Experiment gives NiAl3 (Pnma) a formation enthalpy of -150.6 kJ/mol. Calculations on NiAl3 in C2/m with DFT (PBE) (remark: doubtful: it includes the strain energy of another functional's geometry) yield a formation energy per atom of -0.23 eV atom⁻¹.

Calculations on Sn2NbHfS8 in Cm, monoclinic (-1% biaxial strain parallel to (100)) with PBE+D3(BJ) yield a longest Hf bond length in the first coordination shell of 2.574 angstrom and a (100) out-of-plane strain of 0.616 %.